When the calcium–tantalum complex (Ca(Zr)–Ta(Zr)) in monoclinic ZrO2 (charge 0, spin 1/2, about C1 symmetry, nucleus: Zr with 7 O at 2.07 to 2.22 Å, 2.22 Å from the atom with the most spin) is calculated with r2SCAN on HSE06 geometries (remark: this charge is never the stable one; the isotropic part lacks core polarization; in a test radical the isotropic part was over 25% off the all-electron value), the axial ⁹¹Zr hyperfine coupling b (A∥ = a + 2b) is 0.39 MHz.